First-principles data

Neutral Vac_Ir (site 2 of 2) in Ir3Cr (Pmmn) (32-atom supercell) was studied in r2SCAN+rVV10, where its density of states within about 0.4 eV of the Fermi energy equals 0.860 states/eV per atom.
Within DFT (PBEsol), a vanadium-for-Si substitution (site 1 of 3) in Fe11Si5 (Pm-3m) (dopant: V, 10%) is found to have a density of states within about 0.4 eV of the Fermi energy of 0.782 states/eV per atom, a spin polarization near the Fermi level of 36.95 %, a net μ_spin per cell of 25.26 Bohr magnetons and a largest on-site spin moment of 2.559 Bohr magnetons.
Within DFT (PBEsol), Cs2IBr3 (Cm) is found to have an atomic volume of 47.1 A^3/atom.
Within r2SCAN+SOC, Sn substituting for Nb (next to 1 C and 5 N) in Ti5Nb3C2N6 (Pm) (1 in 6) (remark: doubtful: it includes the strain energy of another functional's geometry) is found to have a substitutional energy of 5.52 eV.
RuSc6Ge2(10-10) (P-62m) (slab thickness = 12.5 Å) was studied in N12 (remark: doubtful: it includes the strain energy of another functional's geometry), where its specific surface energy equals 1.37 J/m2.
Within DFT (r2SCAN), Sn3Zn5Sr2 (Cmm2) is found to have an a-axis length of 6.326 Å, a lattice constant b of 6.338 Å and a cell parameter along the c axis of 11.59 Å.
LiRbCl2(100) (Cmcm) (slab thickness = 6.1 Å) was studied in hybrid DFT (HSE06), where its mean nearest-neighbour distance equals 2.527 Å, its z_max − z_min of the slab's atomic positions equals 4.243 Å and its minimum interatomic distance equals 2.204 Å.
Within DFT (PBEsol), neutral Vac_Zr (12-fold site) in Co4Zr3Ge2Si2 (Immm) (33-atom supercell) is found to have a density of states within about 0.4 eV of the Fermi energy of 0.790 states/eV per atom.
Mn7Nb6 (R-3m) was studied in PBEsol+DMFT, where its maximum long-time d-shell magnetic moment in the paramagnetic phase equals 0.619 Bohr magnetons, its max. d-shell μ_inst equals 2.120 Bohr magnetons and its quasiparticle mass renormalization equals 1.520.
Within hybrid DFT (HSE06), Ag2Ba2AsSb(11-20) (P-6m2) (slab thickness = 7.0 Å) is found to have a calculated Eg^dir of 0.590 eV.
ZnCuHf(11-20) (P-6m2) (slab thickness = 6.4 Å) was studied in hybrid DFT (HSE06), where its density of states within about 0.2 eV of the Fermi energy equals 0.594 states/eV per atom.
Within HISS, MnP-type platinum monosilicide(110) (slab thickness = 6.1 Å) is found to have a density of states within about 0.2 eV of the Fermi energy of 0.289 states/eV per atom.
Cu4C4N4TeSeS2 (Cm) was studied in hybrid DFT (HSE06), where its formation energy equals 0.19 eV/atom.
Within MACE-MPA-0 (machine-learned potential), Cu2YLaO4(11-20) (P-3m1) (slab thickness = 9.2 Å) is found to have a specific surface energy of 0.82 J/m2.
Within hybrid DFT (HSE06), W substituting for Cr in CrN2 (P63/mmc) (1 in 18) is found to have a calculated maximum gap around the Fermi energy of 0.750 eV and a calculated electronic gap between occupied and empty levels of 0.750 eV.
Within DFT (r2SCAN), a neutral P-on-Al antisite (site 3 of 3) in InAl3P3As (Cm) (48-atom cell) is found to have a calculated maximum gap around the Fermi energy of 0.982 eV and a calculated electronic gap between occupied and empty levels of 0.376 eV.